First-principles data

With PBE0-D3(BJ)/SMD//B3LYP-D4 with no outer waters and a literature proton hydration energy, we obtain for the equilibrium C8H5O4⁻(aq) ⇌ C8H4O4²⁻(aq) + H⁺(aq) (ligand, in any protonation state: phthalate) (remark: the same calculation in ωB97M-V/SMD missed its lab check; the method's mean absolute error on like measurements is 3.8 log units) an acid dissociation constant (pKa) at 25 °C of 8.1.